Computed values

## tetragonal Zn₄SeTe₃ (P4/mmm, no. 123)
MS2 results
density of states within about 0.2 eV of the Fermi level: 0.428 states/eV per atom

## tetragonal VRuCo₂ (P4/mmm, no. 123)
HSE06 results
density of states within about 0.2 eV of the Fermi level: 0.566 states/eV per atom
mean Fermi velocity: 4.842 10⁵ m/s
shear modulus (Hill average): 163.7 GPa
Young's modulus (Hill average): 414.1 GPa
elastic constant C11: 433.1 GPa
elastic constant C12: 262.5 GPa

## hexagonal BaNi₃Li₂ (P6/mmm, no. 191)
rev-vdW-DF2 results
density of states within about 0.2 eV of the Fermi level: 0.454 states/eV per atom

## tetragonal niobium trialuminide (P4/mmm, no. 123)
PBEsol results
density of states within about 0.2 eV of the Fermi level: 0.437 states/eV per atom
mean Fermi velocity: 5.861 10⁵ m/s
Drude plasma energy (mean over directions): 5.867 eV
Drude plasma energy (in the basal plane): 6.216 eV
Drude plasma energy (along c): 5.099 eV
resistivity times mean free path, ρλ (mean over directions): 10.29 10⁻¹⁶ Ω m²

## MoMn2Al (Fm-3m), -4.5% biaxial strain in the (001) plane, other dimensions held
rVV10 results
density of states within about 0.2 eV of the Fermi level: 0.813 states/eV per atom
mean Fermi velocity: 2.450 10⁵ m/s
spin polarisation near the Fermi level: -58.88 %
largest spin moment on one atom: 0.583 μB
energy relative to the unstrained cell: 92.66 meV/atom
mean in-plane stress, positive in tension: -28.05 GPa

## HfZr2C (Cmmm)
PBEsol results
density of states within about 0.2 eV of the Fermi level: 0.600 states/eV per atom
mean Fermi velocity: 3.949 10⁵ m/s
Drude plasma energy (mean over directions): 4.037 eV
resistivity times mean free path, ρλ (mean over directions): 14.28 10⁻¹⁶ Ω m²

## La2PtGe3 (Imm2), on the lattice of La2PtSi3
LDA results
density of states within about 0.2 eV of the Fermi level: 0.463 states/eV per atom

## HfTaCd (P4/nmm), on the lattice of HfTaAg
HSE06 results
density of states within about 0.2 eV of the Fermi level: 0.517 states/eV per atom

## tetragonal tetrapalladium sulfide (P4̄2₁c, no. 114), +3.6% strain along [100], no Poisson relaxation
PBEsol results
density of states within about 0.2 eV of the Fermi level: 0.549 states/eV per atom
energy relative to the unstrained cell: 14.05 meV/atom
uniaxial stress, positive in tension: 8.142 GPa

## orthorhombic Ti₃VCN (Imm2, no. 44)
PBEsol results
density of states within about 0.2 eV of the Fermi level: 0.508 states/eV per atom
shear modulus (Hill average): 110.1 GPa
Young's modulus (Hill average): 277.6 GPa
Poisson's ratio (Hill average): 0.261
longitudinal speed of sound in a polycrystal: 8.235 km/s
transverse speed of sound in a polycrystal: 4.684 km/s

## orthorhombic ZrTaW₂Si₂ (Fmm2, no. 42)
r2SCAN+SOC results
density of states within about 0.2 eV of the Fermi level: 0.702 states/eV per atom

## Y2PdAl6 (P-3m1)
optB88-vdW results
density of states within about 0.2 eV of the Fermi level: 0.470 states/eV per atom

## tetragonal TiTaAu (P4/nmm, no. 129)
PBEsol results
density of states within about 0.2 eV of the Fermi level: 0.908 states/eV per atom
shear modulus (Hill average): 67.19 GPa
Young's modulus (Hill average): 178.7 GPa
elastic constant C11: 228.7 GPa
elastic constant C12: 135.8 GPa
elastic constant C13: 150.3 GPa

## orthorhombic Ti₅Sn (Cmmm, no. 65)
HISS results
density of states within about 0.2 eV of the Fermi level: 0.580 states/eV per atom

## AgNi2VS4 (P-42m), +1.2% uniaxial strain along [110]
PBEsol results
density of states within about 0.2 eV of the Fermi level: 0.805 states/eV per atom
spin polarisation near the Fermi level: -43.58 %
largest spin moment on one atom: 0.486 μB
energy relative to the unstrained cell: 0.337 meV/atom
uniaxial stress, positive in tension: 0.448 GPa

## AgSn (Amm2)
r2SCAN results
density of states within about 0.2 eV of the Fermi level: 0.308 states/eV per atom

## trigonal CaScCu₂Pb₂ (P3̄m1, no. 164), under biaxial strain of +1.5% in the (0001) plane
vdW-DF3-opt2 results
density of states within about 0.2 eV of the Fermi level: 0.499 states/eV per atom
mean in-plane stress, positive in tension: 0.807 GPa

## hexagonal TaRuCo (P6₃/mmc, no. 194), +3% strain along [0001], no Poisson relaxation
PBEsol results
density of states within about 0.2 eV of the Fermi level: 0.671 states/eV per atom
energy relative to the unstrained cell: 16.99 meV/atom
uniaxial stress, positive in tension: 12.96 GPa

## tetragonal TbRu₂B₂ (I4/mmm, no. 139), -1.5% strain along [110], no Poisson relaxation
PBEsol results
density of states within about 0.2 eV of the Fermi level: 1.662 states/eV per atom
spin polarisation near the Fermi level: -63.54 %
largest spin moment on one atom: 5.967 μB
energy relative to the unstrained cell: 2.365 meV/atom
uniaxial stress, positive in tension: -3.572 GPa

## Ru3Al5 (Amm2), on the lattice of Ag3Al5
HISS results
density of states within about 0.2 eV of the Fermi level: 0.364 states/eV per atom

## L12 CrPd₃, sheared by +6.75% between the [110] and [001] axes
LDA results
remark: not the ground state
density of states within about 0.2 eV of the Fermi level: 1.396 states/eV per atom
mean Fermi velocity: 2.412 10⁵ m/s
spin polarisation near the Fermi level: 59.78 %
largest spin moment on one atom: 2.566 μB

## Hf2RhCu3 (P4mm), at 4 GPa
r2SCAN+rVV10 results
density of states within about 0.2 eV of the Fermi level: 0.460 states/eV per atom

## hexagonal ZnHf₄InC₂ (P6̄m2, no. 187)
r2SCAN+D3(BJ)-ATM results
density of states within about 0.2 eV of the Fermi level: 0.462 states/eV per atom

## monoclinic TaW₂N₃ (Cm, no. 8)
HISS+SOC results
density of states within about 0.2 eV of the Fermi level: 0.366 states/eV per atom

## tetragonal NbRh (P4/mmm, no. 123), (100)-plane biaxial strain: +1.6%, cell clamped out of plane
r2SCAN results
density of states within about 0.2 eV of the Fermi level: 0.823 states/eV per atom
mean Fermi velocity: 6.119 10⁵ m/s
energy relative to the unstrained cell: 13.39 meV/atom
mean in-plane stress, positive in tension: 8.283 GPa

## tetragonal Hf₄IrAu (P4/mmm, no. 123)
PBEsol+SOC results
density of states within about 0.2 eV of the Fermi level: 0.511 states/eV per atom

## tetragonal Ge₂SiC (P4̄m2, no. 115)
TASK results
density of states within about 0.2 eV of the Fermi level: 0.026 states/eV per atom

## orthorhombic dicalcium cuprate (Immm, no. 71)
optB88-vdW results
density of states within about 0.2 eV of the Fermi level: 0.120 states/eV per atom

## orthorhombic Rh₂Ni₂Mg₃In (Fmmm, no. 69), under biaxial strain of -3% in the (100) plane
PBEsol results
density of states within about 0.2 eV of the Fermi level: 0.319 states/eV per atom
energy relative to the unstrained cell: 13.87 meV/atom
mean in-plane stress, positive in tension: -4.686 GPa

## ω-niobium (P6/mmm, no. 191)
AM05+SOC results
density of states within about 0.2 eV of the Fermi level: 0.980 states/eV per atom
mean Fermi velocity: 4.401 10⁵ m/s

## tetragonal MgAu₅Al (P4/mmm, no. 123)
LDA results
density of states within about 0.2 eV of the Fermi level: 0.294 states/eV per atom

## tetragonal Hf₂NbCN₂ (I4/mmm, no. 139)
r2SCAN results
density of states within about 0.2 eV of the Fermi level: 0.273 states/eV per atom
Drude plasma energy (mean over directions): 6.869 eV
Drude plasma energy (in the basal plane): 8.125 eV
Drude plasma energy (along c): 3.084 eV
resistivity times mean free path, ρλ (mean over directions): 9.247 10⁻¹⁶ Ω m²
resistivity times mean free path, ρλ (in the basal plane): 6.835 10⁻¹⁶ Ω m²